Computed values

Task: estimate the r2SCAN+U result for Nb7V2O10 in P4/mmm.
Answer: atomic volume 11.8 A^3/atom

Task: estimate the DFT-r2SCAN result for the (100) surface of Pd2AgHg in I4/mmm.
Answer: electron work function 4.65 eV